Computed values

tetragonal rutile SnO₂, substitutional Sr on the Sn site by DD-RSH-CAM (remark: the host's gap may be too wide) → ε(1−/2−) − Ev 2.41 eV, Ec − ε(1−/2−) 1.73 eV
3C-SiC in F-43m, interstitial C, in its lowest form at each charge by DFT (r2SCAN) (remark: the spin is unsure; not checked against measurements) → ε(1+/0) − Ev 1.29 eV, pressure coefficient of the (+1/0) transition level relative to the valence band maximum 7 meV/GPa, pressure coefficient of the energy separation from the (+1/0) level up to the CBM -10 meV/GPa
H_i (intralayer) in free-standing monolayer 2H-MoS₂ by rev-vdW-DF2 (remark: depends on the cell's size; the same atoms are lower as another defect; such values missed their lab check) → ε(0/1−) − Ev 1.99 eV, Ec − ε(0/1−) -0.26 eV, (0/-1) charge transition level relative to the vacuum level -4.17 eV
monoclinic HfO2 in P21/c, interstitial C, net spin 0 μB at charge 0 and 1 μB at charge -1, in a metastable form at charge -1 by DD-r2SCAN (remark: one charge is never the lowest (negative U)) → ε(0/1−) − Ev 4.79 eV, Ec − ε(0/1−) 1.79 eV
ferroelectric LiTaO₃ in R3c, no. 161, W interstitial by hybrid DFT (HSE06) (remark: a lower state may be missing; spin-orbit coupling matters here, and is left out; less sure for a partly filled d or f shell; the host's gap is unsure; this method missed its lab check) → ε(1+/0) − Ev 4.71 eV, Ec − ε(1+/0) 0.78 eV
alpha-quartz SiO2 in P3221, Hg on Si's site, net spin 0 μB at charge 0 and 1 μB at charge -1, in a metastable form at charge -1 by hybrid DFT (HSE06) → ε(0/1−) − Ev 3.18 eV, Ec − ε(0/1−) 4.64 eV
ZnInGaO₄ in R3m, no. 160, Ar interstitial by hybrid DFT (HSE06) (remark: the carriers may be the host's own; a lower state may be missing; the host's gap may be too narrow; this method missed its lab check) → ε(2+/0) − Ev 2.01 eV, Ec − ε(2+/0) 1.02 eV
GaN, N on the Ga site, net magnetization 0 μB (q = +2), 1 μB (q = +1), metastable geometry for q = +1 by DFT (r2SCAN) (remark: this method missed its lab check) → ε(2+/1+) − Ev 0.42 eV, Ec − ε(2+/1+) 1.94 eV
baddeleyite (ZrO₂), substitutional Pd on the Zr site by G0W0@r2SCAN + r2SCAN relaxation energies (remark: less sure for a partly filled d or f shell; a charge may not be stable; the host's gap may be too narrow; not converged with the cell's size; not checked against measurements) → ε(0/1−) − Ev 2.42 eV, ε(1−/2−) − Ev 2.47 eV
Si, substitutional Au, most stable configuration of each charge state by hybrid DFT (HSE06) (remark: the spin is unsure) → ε(1+/0) − Ev 0.32 eV, pressure coefficient of the (+1/0) transition level relative to the valence band maximum 0 meV/GPa, pressure coefficient of the energy separation from the (+1/0) level up to the CBM -18 meV/GPa; vs measured: Si (Fd-3m): defect level above the valence band = 0.35 eV (for Au, donor level)
Au adatom on free-standing monolayer 2H-WSe₂ by hybrid DFT (HSE06) (remark: such values missed their lab check) → ε(1+/0) − Ev 0.17 eV, Ec − ε(1+/0) 1.91 eV, (+1/0) charge transition level relative to the vacuum level -5.31 eV, ε(0/1−) − Ev 1.70 eV, Ec − ε(0/1−) 0.38 eV, (0/-1) charge transition level relative to the vacuum level -3.77 eV
β-Si3N4 in P63/m, interstitial Ta by hybrid DFT (HSE06) (remark: a lower state may be missing; spin-orbit coupling matters here, and is left out; less sure for a partly filled d or f shell; the host's gap may be too narrow; this method missed its lab check) → ε(3+/2+) − Ev 0.65 eV, Ec − ε(3+/2+) 5.11 eV, ε(2+/1+) − Ev 3.13 eV, Ec − ε(2+/1+) 2.64 eV, ε(1+/0) − Ev 3.73 eV, Ec − ε(1+/0) 2.04 eV